DFT results

Compound; System; Theory; Remark; Initial-state gallium 1s core-electron binding energy minus its mean value in the film without defects [eV]; Initial-state ΔBE(Ga 1s) vs. the same atom without the defect [eV]
amorphous phase of InGaZnO4 (270 K/ps quench); "Ga atom (neighbours O at 1.84, 1.91 and 1.96 Å; H at 1.56 Å; nearest metal Zn at 3.02 Å; 1.56 Å from the defect) at interstitial H (charge -1; as H on metal; nearest metals Ga at 1.6 Å, Zn at 2.5 Å, Zn at 2.8 Å, Ga at 3.1 Å and Ga at 3.2 Å)"; r2SCAN; "not checked against measurements; a learned potential made the glass; usually not the lowest form at this charge; without the cell's charged background, about 0.2 eV higher per unit of positive charge; with the core hole its sign may differ"; -0.42; -0.38